Calculated properties

formula & symmetry & case & functional & remark & K$_0$ [GPa] \\
\hline
InAl$_4$Sb$_2$As$_3$ & I-4m2 & - & HSE06 & - & 63 \\
YSc$_2$Sb$_3$ & I4/mmm & - & PET-OMAD-S (machine-learned potential) & - & 67 \\
ZnHg2S2Se & Cmc21 & - & PET-OMat-S (machine-learned potential) & - & 51 \\
InBiO4 & Cmcm & - & PET-OMat-S (machine-learned potential) & doubtful: the cell is unstable against strain in DFT & 59 \\
Mn$_6$S$_3$SeTe$_2$ & Cm & - & PET-OMat-S (machine-learned potential) & - & 39 \\
RbYbSe$_2$ & P6$_3$/mmc & in the unit cell of KYbSe$_2$ & PET-OMat-S (machine-learned potential) & - & 46 \\
Y2Sc2O & P4/mmm & - & PBEsol & - & 76 \\
In$_2$CrO$_6$ & I-42m & - & PBEsol & - & 148 \\
NaRhS$_2$ & P-3m1 & - & PET-OMat-S (machine-learned potential) & - & 68 \\
SrB$_6$ (strontium hexaboride) & Pm-3m & - & r2SCAN & - & 153 \\
TaF$_3$Br & C2/m & - & HSE06+D3(BJ) & - & 19 \\
MgAu$_2$CoC & P4/mmm & in the unit cell of MgRh$_2$CoC & r2SCAN & - & 290 \\
AuScO$_2$ & R-3m & - & HSE06 & - & 148 \\
stannite Cu$_2$CdSiTe$_4$ & - & - & r2SCAN & - & 57 \\
SbSnPS6 & R3 & - & MACE-MPA-0 (machine-learned potential) & - & 41 \\
Nb$_3$MoAl$_2$C$_2$ & P3m1 & - & PET-OMat-S (machine-learned potential) & - & 167 \\